DFT results

- InGaZnO4 (P2/m), (Sn_Ga + O_i) complex, Ga and Zn ordered in rows, charge 0, spin 1/2, about C1 symmetry, nucleus: O with 1 Ga at 1.84 Å, 2 Zn at 2.14 to 2.15 Å and 1 In at 2.38 Å, with the most spin: HSE06 hybrid DFT (remark: this charge is never the stable one) ¹⁷O A-tensor eigenvalue of smallest magnitude 13.3 MHz, intermediate-magnitude principal value of the ¹⁷O hyperfine tensor 13.5 MHz, largest-magnitude principal value of the ¹⁷O hyperfine tensor -248 MHz, core correction A_1c to the ¹⁷O Fermi-contact hyperfine coupling 75.6 MHz
- α-quartz SiO2, (N_O + Cu_i) complex, charge +1, spin 1/2, about C1 symmetry, nucleus: O with 2 Si at 1.61 to 1.63 Å, 2.82 Å from the atom with the most spin: HSE06 hybrid DFT ¹⁷O A-tensor eigenvalue of smallest magnitude -0.53 MHz, intermediate-magnitude principal value of the ¹⁷O hyperfine tensor -0.57 MHz, largest-magnitude principal value of the ¹⁷O hyperfine tensor -4.80 MHz, core correction A_1c to the ¹⁷O Fermi-contact hyperfine coupling 0.88 MHz
- sapphire (Al2O3), C_Al, charge +2, spin 1/2, about C1 symmetry, nucleus: O with 3 Al at 1.86 to 2.02 Å, with the most spin: HSE06 hybrid DFT ¹⁷O A-tensor eigenvalue of smallest magnitude 67.4 MHz, intermediate-magnitude principal value of the ¹⁷O hyperfine tensor 67.6 MHz, largest-magnitude principal value of the ¹⁷O hyperfine tensor -290 MHz, core correction A_1c to the ¹⁷O Fermi-contact hyperfine coupling 99.9 MHz
- HfSiO4 (I41/amd), V_O, charge -3, spin 1/2, about Cs symmetry, nucleus: O with 1 Si at 1.63 Å and 2 Hf at 2.12 to 2.25 Å, 3.73 Å from the atom with the most spin, mean of 2 alike: HSE06 hybrid DFT (remark: the state is in doubt) ¹⁷O A-tensor eigenvalue of smallest magnitude -5.30 MHz, intermediate-magnitude principal value of the ¹⁷O hyperfine tensor -5.42 MHz, largest-magnitude principal value of the ¹⁷O hyperfine tensor -8.73 MHz, core correction A_1c to the ¹⁷O Fermi-contact hyperfine coupling 0.65 MHz
- monoclinic HfO2 (P21/c), Sn on Hf's site next to a vacancy of O, charge -1, spin 1/2, on the O site with 3 Hf at a mean 2.08 Å, about C1 symmetry, nucleus: O with 3 Hf at 2.07 to 2.15 Å, 2.89 Å from the atom with the most spin: HSE06 hybrid DFT ¹⁷O A-tensor eigenvalue of smallest magnitude -20.2 MHz, intermediate-magnitude principal value of the ¹⁷O hyperfine tensor -20.3 MHz, largest-magnitude principal value of the ¹⁷O hyperfine tensor -28.1 MHz, core correction A_1c to the ¹⁷O Fermi-contact hyperfine coupling 1.64 MHz
- ordered Hf0.5Zr0.5O2 (Pc), La_Zr, polar orthorhombic phase, Hf and Zr in alternate (001) planes, charge 0, spin 1/2, about C1 symmetry, nucleus: O with 2 Zr at 2.03 to 2.18 Å and 1 Hf at 2.13 Å, 4.56 Å from the atom with the most spin: HSE06 hybrid DFT (remark: a lower, rearranged state exists) ¹⁷O A-tensor eigenvalue of smallest magnitude 0.40 MHz, intermediate-magnitude principal value of the ¹⁷O hyperfine tensor 0.50 MHz, largest-magnitude principal value of the ¹⁷O hyperfine tensor -8.08 MHz, core correction A_1c to the ¹⁷O Fermi-contact hyperfine coupling 2.30 MHz